DFT results

| formula | space group | functional | remark | energy of mixing from NaLaTi2O6 and LiLaTi2O6 in the P4/mmm structure [meV/atom] |
|---|---|---|---|---|
| ordered Na₀.₅Li₀.₅LaTi₂O₆ | I4/mmm, no. 139 | r2SCAN meta-GGA | doubtful: the cell and its end members may not have kept one structure | 0.054 |